Calculated properties

We ran B2GP-PLYP-D3(BJ)//ωB97X-D3(BJ) on the gas-phase reaction e + SiHCl2I → SiHClI + Cl⁺ + 2e (remark: not checked against measurements) and found that its thermochemical threshold Eth(0 K) is 17.41 eV. We ran B2GP-PLYP-D3(BJ)//ωB97X-D3(BJ) on the gas-phase ion-pair formation e⁻ + PO2I → PO2⁻ + I⁺ + e⁻ (remark: not checked against measurements) and found that its thermochemical threshold Eth(0 K) is 9.10 eV. We ran PBE0-D3(BJ)//ωB97X-D3(BJ) on the gas-phase dissociative ionization e⁻ + MoCpBr2 → MoCpBr + Br⁺ + 2 e⁻ (remark: not checked against measurements) and found that its thermochemical threshold Eth(0 K) is 15.15 eV. When the gas-phase dissociative ionization e⁻ + GaCpCl2 → GaCpCl⁺ + Cl + 2 e⁻ is calculated with B2GP-PLYP-D3(BJ)//ωB97X-D3(BJ) (remark: not checked against measurements), the thermochemical threshold Eth(0 K) is 10.63 eV.